r2SCAN run on lithium metaarsenate (No. 15) finished: mean net atomic charge of Li from Bader analysis = 0.91 e, mean net atomic charge of As from Bader analysis = 2.83 e, mean net atomic charge of O from Bader analysis = -1.25 e
r2SCAN+rVV10 run on Cs2Sn(NH2)6 (No. 147) finished: mean net atomic charge of Cs from Bader analysis = 0.85 e, mean net atomic charge of Sn from Bader analysis = 2.29 e, mean net atomic charge of N from Bader analysis = -1.30 e, mean net atomic charge of H from Bader analysis = 0.32 e
r2SCAN run on Na21Ba14CaN6 (C2/m) finished: mean net atomic charge of Na from Bader analysis = -0.24 e, mean net atomic charge of Ba from Bader analysis = 1.05 e, mean net atomic charge of Ca from Bader analysis = 1.41 e, mean net atomic charge of N from Bader analysis = -1.85 e
r2SCAN+U+rVV10 run on RbKCuCl4 (No. 11) finished: mean net atomic charge of Rb from Bader analysis = 0.87 e, mean net atomic charge of K from Bader analysis = 0.86 e, mean net atomic charge of Cu from Bader analysis = 0.96 e, mean net atomic charge of Cl from Bader analysis = -0.67 e
r2SCAN run on NdFe2Si2 (I4/mmm) finished: mean net atomic charge of Nd from Bader analysis = 1.49 e, mean net atomic charge of Fe from Bader analysis = 0.08 e, mean net atomic charge of Si from Bader analysis = -0.82 e
r2SCAN run on Rb2Sr(SeO4)2 (No. 166) finished: mean net atomic charge of Rb from Bader analysis = 0.89 e, mean net atomic charge of Sr from Bader analysis = 1.72 e, mean net atomic charge of Se from Bader analysis = 2.95 e, mean net atomic charge of O from Bader analysis = -1.18 e
r2SCAN run on EuMgAg5 (I-4m2) finished: mean net atomic charge of Eu from Bader analysis = 1.35 e, mean net atomic charge of Mg from Bader analysis = 1.53 e, mean net atomic charge of Ag from Bader analysis = -0.58 e
r2SCAN run on RaBeH4 (No. 40) finished: mean net atomic charge of Ra from Bader analysis = 1.57 e, mean net atomic charge of Be from Bader analysis = 1.61 e, mean net atomic charge of H from Bader analysis = -0.79 e
r2SCAN+rVV10 run on Ba2Ag3InSb4 (No. 115) finished: mean net atomic charge of Ba from Bader analysis = 1.34 e, mean net atomic charge of Ag from Bader analysis = -0.24 e, mean net atomic charge of In from Bader analysis = 0.25 e, mean net atomic charge of Sb from Bader analysis = -0.55 e
r2SCAN+rVV10 run on K4Pa3UTe8 (No. 166) finished: mean net atomic charge of K from Bader analysis = 0.78 e, mean net atomic charge of Pa from Bader analysis = 1.73 e, mean net atomic charge of U from Bader analysis = 1.66 e, mean net atomic charge of Te from Bader analysis = -1.25 e
r2SCAN run on Sr2IrPt3Si4 (No. 115) finished: mean net atomic charge of Sr from Bader analysis = 1.39 e, mean net atomic charge of Ir from Bader analysis = -1.17 e, mean net atomic charge of Pt from Bader analysis = -1.63 e, mean net atomic charge of Si from Bader analysis = 0.82 e
r2SCAN+rVV10 run on Hf3TiBi4 (No. 59) finished: mean net atomic charge of Hf from Bader analysis = 0.90 e, mean net atomic charge of Ti from Bader analysis = 0.91 e, mean net atomic charge of Bi from Bader analysis = -0.90 e
r2SCAN run on MnFe2Ru (No. 139) finished: mean net atomic charge of Mn from Bader analysis = 0.51 e, mean net atomic charge of Fe from Bader analysis = 0.17 e, mean net atomic charge of Ru from Bader analysis = -0.85 e
r2SCAN run on CsCdScO3 (No. 63) finished: mean net atomic charge of Cs from Bader analysis = 0.79 e, mean net atomic charge of Cd from Bader analysis = 1.24 e, mean net atomic charge of Sc from Bader analysis = 2.02 e, mean net atomic charge of O from Bader analysis = -1.35 e
r2SCAN+U+rVV10 run on NiBr3 (No. 148) finished: mean net atomic charge of Ni from Bader analysis = 0.96 e, mean net atomic charge of Br from Bader analysis = -0.32 e
r2SCAN+rVV10 run on Cs3AcSc2Te6 (C2/m) finished: mean net atomic charge of Cs from Bader analysis = 0.75 e, mean net atomic charge of Sc from Bader analysis = 1.73 e, mean net atomic charge of Ac from Bader analysis = 1.90 e, mean net atomic charge of Te from Bader analysis = -1.27 e
r2SCAN run on CrFe4Co (No. 123) finished: mean net atomic charge of Cr from Bader analysis = 0.35 e, mean net atomic charge of Fe from Bader analysis = -0.03 e, mean net atomic charge of Co from Bader analysis = -0.25 e
r2SCAN+rVV10 run on Rb2MgPaSe4 (No. 10) finished: mean net atomic charge of Rb from Bader analysis = 0.78 e, mean net atomic charge of Mg from Bader analysis = 1.69 e, mean net atomic charge of Pa from Bader analysis = 2.12 e, mean net atomic charge of Se from Bader analysis = -1.34 e
r2SCAN+rVV10 run on TlAgCdCl6 (No. 163) finished: mean net atomic charge of Tl from Bader analysis = 1.38 e, mean net atomic charge of Ag from Bader analysis = 0.69 e, mean net atomic charge of Cd from Bader analysis = 1.22 e, mean net atomic charge of Cl from Bader analysis = -0.55 e
r2SCAN+U run on groutite (manganese oxyhydroxide) finished: mean net atomic charge of Mn from Bader analysis = 1.84 e, mean net atomic charge of O from Bader analysis = -1.24 e, mean net atomic charge of H from Bader analysis = 0.64 e
r2SCAN run on Y2Pd6Si (Fm-3m) finished: mean net atomic charge of Y from Bader analysis = 1.84 e, mean net atomic charge of Pd from Bader analysis = -0.81 e, mean net atomic charge of Si from Bader analysis = 1.18 e
r2SCAN run on BiPtF7 (No. 14) finished: mean net atomic charge of Bi from Bader analysis = 2.38 e, mean net atomic charge of Pt from Bader analysis = 2.07 e, mean net atomic charge of F from Bader analysis = -0.64 e
r2SCAN run on ZnMnPa2O8 (C2) finished: mean net atomic charge of Zn from Bader analysis = 1.40 e, mean net atomic charge of Mn from Bader analysis = 1.99 e, mean net atomic charge of Pa from Bader analysis = 3.01 e, mean net atomic charge of O from Bader analysis = -1.18 e
r2SCAN+U run on Li2MnIrO6 (No. 5) finished: mean net atomic charge of Li from Bader analysis = 0.91 e, mean net atomic charge of Mn from Bader analysis = 2.00 e, mean net atomic charge of Ir from Bader analysis = 2.24 e, mean net atomic charge of O from Bader analysis = -1.01 e
r2SCAN run on YZr3Ir2 (No. 26) finished: mean net atomic charge of Y from Bader analysis = 1.55 e, mean net atomic charge of Zr from Bader analysis = 1.42 e, mean net atomic charge of Ir from Bader analysis = -2.90 e
r2SCAN run on SrAmO4 (Pbcm) finished: mean net atomic charge of Sr from Bader analysis = 1.67 e, mean net atomic charge of Am from Bader analysis = 2.55 e, mean net atomic charge of O from Bader analysis = -1.05 e
r2SCAN run on Sc2Ir5ZnSi2 (No. 127) finished: mean net atomic charge of Sc from Bader analysis = 1.72 e, mean net atomic charge of Ir from Bader analysis = -1.35 e, mean net atomic charge of Zn from Bader analysis = 0.47 e, mean net atomic charge of Si from Bader analysis = 1.42 e
r2SCAN+rVV10 run on C14H14CdN4O4 (No. 45) finished: mean net atomic charge of Cd from Bader analysis = 1.35 e, mean net atomic charge of C from Bader analysis = 0.24 e, mean net atomic charge of O from Bader analysis = -1.00 e, mean net atomic charge of N from Bader analysis = -1.00 e, mean net atomic charge of H from Bader analysis = 0.23 e
r2SCAN run on Cu2Ga2Al (Pmmn) finished: mean net atomic charge of Cu from Bader analysis = -0.85 e, mean net atomic charge of Ga from Bader analysis = 0.10 e, mean net atomic charge of Al from Bader analysis = 1.51 e
r2SCAN+rVV10 run on K4Ce3ScS8 (No. 166) finished: mean net atomic charge of K from Bader analysis = 0.80 e, mean net atomic charge of Ce from Bader analysis = 1.87 e, mean net atomic charge of Sc from Bader analysis = 1.91 e, mean net atomic charge of S from Bader analysis = -1.34 e
r2SCAN run on Ba3Pt3Zn (No. 63) finished: mean net atomic charge of Ba from Bader analysis = 1.18 e, mean net atomic charge of Pt from Bader analysis = -1.22 e, mean net atomic charge of Zn from Bader analysis = 0.14 e
r2SCAN run on La4AuIn (No. 11) finished: mean net atomic charge of La from Bader analysis = 0.93 e, mean net atomic charge of Au from Bader analysis = -1.97 e, mean net atomic charge of In from Bader analysis = -1.75 e